With optB86b-vdW, we obtain for intermetallic Sr₂PtAg in R3m, no. 160 a DOS within ~0.2 eV of EF of 0.652 states/eV per atom.
With DFT (PBEsol), we obtain for nickel digermanide in C2/m, no. 12 a DOS within ~0.2 eV of EF of 0.331 states/eV per atom.
With DFT (r2SCAN), we obtain for Sc2MoS in R-3m a calculated energy band gap of 0.00 eV.
Calculations on intermetallic Nb₃Cr₂Mo₄ in P3̄m1, no. 164 with DFT (PBEsol) yield a formation energy per atom of 0.02 eV atom⁻¹.
With DFT (r2SCAN), we obtain for strontium cobalt gallium oxide (SrCoGaO₆) in P312, no. 149 a net spin moment of 0.44 μB/atom.
With HISS+SOC, we obtain for niobium gallium carbide MAX phase (-1% strain applied along the [0001] axis) a DOS within ~0.2 eV of EF of 0.336 states/eV per atom, a strain energy of 1.036 meV per atom and a uniaxial stress (+ tensile, − compressive) of -2.060 GPa.
Calculations on gold palladium germanide (Au₄Pd₄Ge) in I4/mmm, no. 139 with MACE-MPA-0 (machine-learned potential) yield a formation energy per atom of -0.11 eV atom⁻¹.
Calculations on intermetallic Sc₄Pd₃In in R3̄m, no. 166 with OFR2 yield a DOS within ~0.2 eV of EF of 0.582 states/eV per atom.
With SevenNet-l3i5 (machine-learned potential), we obtain for palladium vanadium sulfide (PdV₂S₆) in C2/m, no. 12 (remark: doubtful: it includes the strain energy of another functional's geometry) a formation energy per atom of -0.57 eV atom⁻¹.
Calculations on intermetallic PtAu₅ in P6̄2m, no. 189 (-3% strain applied along the [11̄00] axis) with PET-MAD-S 1.6 (machine-learned potential) yield a V/N of 17.3 Å³/atom.
With DFT (r2SCAN), we obtain for MoTiCSi in R3m, no. 160 (at 6 GPa) a relative volume variation of -3.033 %.
With DFT (PBEsol), we obtain for intermetallic TlBi in I4/m, no. 87 a V/N of 31.2 Å³/atom.
Calculations on intermetallic Cr₄Al₃ in I4/mmm, no. 139 (+1.6% biaxial (001) strain at constant perpendicular cell length) with DFT (PBEsol) (remark: doubtful) yield a calculated energy band gap of 0.00 eV.
With DFT (PBEsol), we obtain for intermetallic Nb₆FeRh in Pm3̄, no. 200 a lowest q = 0 optical phonon frequency ν_opt (minus sign if imaginary) of 117.6 1/cm.
Calculations on ruthenium tetroxide in C2/c, no. 15 ((100) biaxial strain, ε = -3%) with r2SCAN+D3(BJ) yield an electron effective mass m* of 2.26 m0.
With r2SCAN+D4, we obtain for C₄H₁₁NO₂ in P2₁/c, no. 14 (at 1.5 GPa) an electron effective mass m* of 1.13 m0.